Simulation summary

Mo2RhCo (I4/mmm)
functional: LDA
remark: doubtful: it includes the strain energy of another functional's geometry
energy of formation: -0.10 eV/atom